Computed values

Within ωB97M-V//r2SCAN+rVV10, the etch reaction MgF2(s) + CF3COOH(g) → MgF(CF3COO)(g) + HF(g) of crystalline MgF$_{2}$ [P42/mnm] (remark: only r2SCAN+rVV10 has a lab check's verdict) is found to have an overall reaction energy per atom removed of 3.75 eV.